Simulation summary

The etch step (*Ge)GeH(OH)2 → *GeH + Ge(OH)2(g) (Ge(OH)2 leaving) on H/Ge(111) at a coverage of one H on every top-layer Ge atom (cell area 1.25 nm²) was studied in RPBE//r2SCAN+rVV10 (remark: r2SCAN+rVV10 missed its lab check on barriers), where its reaction barrier equals 1.66 eV and its reverse barrier from the adsorbed products equals 1.40 eV. Within rev-vdW-DF2, the band of the O-H stretch of hydrogen-bonded OH bonded to Si (one mode per cell) at the reacting site before the step O-MoOCl3* + H → O-MoOCl2* + HCl (earlier: MoOCl4 binds at O-H and loses Cl as HCl) on α-cristobalite SiO2(101) surface with 4.9 single silanol groups per nm² (1.6 nm² surface cell) (remark: such values missed their lab check in r2SCAN+rVV10) is found to have a vibrational frequency in the harmonic approximation of 3520 cm-1. the reaction of PtF6 with HBr to form PtBrF5 and HF in the gas phase was studied in ωB97M-V//ωB97X-D3(BJ), where its Eckart transmission coefficient for the highest-energy transition state at 100 °C equals 1, its Eckart transmission coefficient for the highest-energy transition state at 200 °C equals 1, its Eckart transmission coefficient for the highest-energy transition state at 300 °C equals 1 and its Eckart transmission coefficient for the highest-energy transition state at 400 °C equals 1. Within rev-vdW-DF2, SiH3Cl adsorbed on Si-terminated NiSi2(111) precovered with 15.6 Ni per nm² (1.15 nm² cell) (remark: this method missed its lab check on clean surfaces; it binds differently on the clean surface) is found to have a shift in adsorption energy vs. the clean surface (positive if weaker) of -1.51 eV. Within HSE06, the Va_Ga–S_O complex in β-Ga2O3 (C2/m) (charge 0, spin 1/2, on the Ga site with 4 O at a mean 1.84 Å and the O site with 3 Ga at a mean 1.87 Å, about C1 symmetry, nucleus: O with 3 Ga at 1.92 to 1.98 Å, 2.4 Å from the atom with the most spin) (remark: a lower, rearranged state exists) is found to have a ¹⁷O hyperfine coupling (A_xx + A_yy + A_zz)/3 of -116 MHz, an anisotropic ¹⁷O hyperfine coupling constant b (A∥ = a + 2b) of -34.1 MHz, an integrated spin magnetization in the atom's Voronoi volume of 0.207 electrons, a site-projected net spin of s character (PAW sphere) of 0.015 electrons and a spin-up minus spin-down p occupation in the atom's PAW sphere of 0.177 electrons. N2O* dissociation to N2* + O* on Cl/Mo(110) with 8.9 Cl atoms/nm² (supercell area of 1.12 nm²) was studied in harmonic transition-state theory on optB88-vdW//rev-vdW-DF2 (remark: the same calculation in rev-vdW-DF2 missed its lab check on clean surfaces' barriers; the layer rearranges into a higher form than its reference, and a lower one may exist; the barrier may be far too high, as the path may not begin at the reactant's lowest pose), where its base-10 logarithm of the per-site reverse rate constant in s⁻¹ at 300 °C and unit coverages equals -20.2. Within rev-vdW-DF2, the band of the torsion of OH bonded to Hf (mixed with the motion of the slab's own bonds; one mode per cell) at the reacting site before the step O-H* + SiCl4 → O-SiCl3* + HCl on hydroxylated m-HfO2(-111) with 2.3 terminal and 2.3 bridging OH groups per nm² (1.3 nm² surface cell) (remark: not checked against measurements; less sure, as it couples to atoms that were held) is found to have a surface-normal component of the infrared intensity per cell of 17 km/mol. Within HSE06-D3(BJ)//r2SCAN+rVV10 with a ωB97M-V cluster correction, the etch step (*GeH)(*Si)2SiH + H(g) → (*GeH)(*Si)SiH2 + *Si• (H• breaking the Si-Si back bond) on H-terminated Si0.5Ge0.5(100)-(2×1) with one H per dimer atom (at a site with one Si that starts bonded to H at 1.49, Si at 2.35, Si at 2.36 and Ge at 2.46 Å, whose 2.36 Å bond breaks, 1.22 nm² cell) (remark: not checked against measurements; one random arrangement of the alloy) is found to have a ΔE (separated reactants → product) of -1.01 eV. Cleavage through a sheet of S on Si sites in the (001) plane of MoSi2 (I4/mmm) (C11b structure, 2.44 S per nm² or 1 per 4 primitive cells of the plane, neutral cell, cut between atomic planes 1.33 Å apart, with Si outermost on both sides) was studied in r²SCAN, where its rigid-body separation energy E_sep at a crack opening of 2.2 Å equals 3.761 J/m² and its unrelaxed cleavage energy at full separation equals 4.070 J/m². The reaction O-H* + AlMe2Cl → O-AlMeCl* + CH4 (first ligand exchange) on hydroxylated monoclinic ZrO2(-111) with 4.5×10¹⁴ cm⁻² bridging OH groups (1.33 nm² supercell) was studied in RPBE//r2SCAN+rVV10 (remark: not checked against measurements), where its E_ads of the unreacted molecule (negative = bound) equals -1.26 eV. Within r²SCAN, the Si_N–B_Si complex in beta-Si3N4 (N site, CN = 3 (Si), d_avg = 1.73 Å, M = 0 μB (q = 0), 1 μB (q = -1)) (remark: the same atoms are lower as another defect; one charge is never the lowest (negative U); such barriers missed their lab check, and real ones can be far lower) is found to have a classical barrier to electron trapping by the defect in charge state 0, from configuration-coordinate curves of 0.00 eV and a Marcus activation energy for electron capture by the defect in charge state 0 of 0.01 eV. Fe_Si in RuSi (Pm-3m) (Δμ_i ≤ 0 and vacancy E_f ≥ 0 as the only bounds on the rich limits, no limits from other compounds) was studied in PBEsol on r2SCAN geometries (remark: not checked against measurements), where its Fe impurity formation energy in the Ru-rich limit, referenced to bulk Fe equals 0.38 eV and its Fe impurity formation energy in the Si-rich limit, referenced to bulk Fe equals 1.30 eV.